When Ni2(OH)4·H2O in P1 is calculated with r²SCAN+rVV10, the maximum on-site magnetic moment is 1.67 μB, the spontaneous magnetization is 0.00 T and the E(lowest non-FM order) − E(FM) is -1 meV per magnetic atom. When Sr$_{3}$Mn$_{3}$Mo$_{2}$O$_{12}$ in P1 is calculated with r²SCAN+U, the maximum on-site magnetic moment is 4.21 μB, the spontaneous magnetization is 0.00 T and the E(lowest non-FM order) − E(FM) is -12 meV per magnetic atom. When CuMnVO$_{4}$ in Cmcm is calculated with GGA-PBE, the maximum on-site magnetic moment is 3.94 μB, the spontaneous magnetization is 0.00 T and the E(lowest non-FM order) − E(FM) is -37 meV per magnetic atom. When AuBe5-type ZrNi5 in F-43m is calculated with r²SCAN, the maximum on-site magnetic moment is 0.71 μB, the spontaneous magnetization is 0.25 T, the magnitude of the spin polarization at the Fermi level is 63 % and the E(lowest non-FM order) − E(FM) is 66 meV per magnetic atom.